First-principles data

zinc-blende GaAs, Ta(Ga), charge +1, spin 1/2, about D2d symmetry, nucleus: As with 3 Ga at 2.48 to 2.50 Å and 1 Ta at 2.50 Å, 2.5 Å from the atom with the most spin, mean of 4 alike; HSE06 (remark: the isotropic part lacks core polarization; in a test radical the isotropic part was over 25% off the all-electron value); arsenic-75 hyperfine tensor eigenvalue with the smallest absolute value: -40.9 MHz; ⁷⁵As A-tensor principal value (second largest in magnitude): -42.6 MHz; largest-magnitude principal value of the ⁷⁵As hyperfine tensor: -52.8 MHz